Formula & Space group & Functional & Result \\
\hline
Au-Ni-Al compound Au$_{2}$NiAl & P4/mmm & DFT (r2SCAN) & closest Au–Al contact distance 2.71 Å; closest Au–Ni contact distance 2.71 Å \\
Sc-Co-Ni-Al compound Sc$_{2}$CoNiAl$_{4}$ & Amm2 & DFT (r2SCAN) & closest Co–Al contact distance 2.42 Å; closest Ni–Al contact distance 2.42 Å; closest Sc–Co contact distance 2.59 Å; closest Sc–Ni contact distance 2.61 Å \\
AtBr$_{2}$Tl$_{3}$ & Immm & r2SCAN+rVV10 & closest Tl–Br contact distance 3.27 Å; closest Tl–At contact distance 3.40 Å \\
Ca$_{2}$Pd$_{7}$GaP$_{3}$ (calcium palladium gallium phosphide) & I$\bar{4}$m2 & DFT (r2SCAN) & closest Pd–P contact distance 2.31 Å; closest Pd–Ga contact distance 2.73 Å; nearest-neighbour Pd–Pd distance 2.73 Å; closest Ca–P contact distance 3.04 Å \\
AcZrRuO$_{6}$ (actinium zirconium ruthenium oxide) & P312 & DFT (r2SCAN) & closest Ru–O contact distance 1.96 Å; closest Zr–O contact distance 2.09 Å; closest Ac–O contact distance 2.53 Å \\
BaCa$_{2}$V$_{2}$O$_{8}$ (barium calcium vanadium oxide) & R$\bar{3}$ & DFT (r2SCAN) & closest V–O contact distance 1.69 Å; closest Ca–O contact distance 2.37 Å; closest Ba–O contact distance 2.72 Å \\
Au$_{2}$GeInTe$_{4}$ & I$\bar{4}$ & r2SCAN+rVV10 & closest Au–Te contact distance 2.72 Å; closest Ge–Te contact distance 2.76 Å; closest In–Te contact distance 2.82 Å \\
Mg-Ni-Zn compound MgNi$_{6}$Zn$_{6}$ & Immm & DFT (r2SCAN) & closest Ni–Zn contact distance 2.42 Å; nearest-neighbour Ni–Ni distance 2.44 Å; closest Mg–Zn contact distance 2.69 Å \\
BaFeGe3 & I4mm & DFT (r2SCAN) & closest Fe–Ge contact distance 2.51 Å; closest Ba–Ge contact distance 3.37 Å \\
La$_{2}$SnSb$_{4}$ (lanthanum tin antimonide) & P$\bar{4}$m2 & r2SCAN+rVV10 & closest Sn–Sb contact distance 3.02 Å; nearest-neighbour Sb–Sb distance 3.10 Å; closest La–Sb contact distance 3.31 Å \\
Ti$_{2}$VPdN (titanium vanadium palladium nitride) & P4/mmm & DFT (r2SCAN) & closest V–N contact distance 1.95 Å; closest Ti–N contact distance 2.06 Å; closest Ti–Pd contact distance 2.84 Å \\
CaY4Au5 & P4/mmm & DFT (r2SCAN) & closest Y–Au contact distance 3.03 Å; closest Ca–Au contact distance 3.21 Å \\